First-principles data

* gas-phase dissociative ionization e⁻ + Mo(C2Me2)(CO)5 → Mo(C2Me2)(CO)4⁺ + CO + 2 e⁻, C2Me2: 2-butyne: B2GP-PLYP-D3(BJ)//ωB97X-D3(BJ) (remark: not checked against measurements) 0 K thermochemical limit for the reaction 8.44 eV
* N3≡Ga• dangling bond near the SiO2/GaN polar-face interfaces, 0.7 Å into the GaN from interface 1, the Ga face, (0001), of GaN against SiO2, total charge 0, reaction: among the atoms of Ga-H + HF, a step that breaks Ga-H and F-H and forms Ga-F, Ga-H and H-H: r2SCAN+rVV10 (remark: one path at one site in one model; a more direct path may be much lower; an end point may not be fully relaxed; r2SCAN's zero-point terms may not suit the hybrids; not checked against measurements) energy of the transition state with respect to a lone neutral passivated site and a free HF molecule -0.77 eV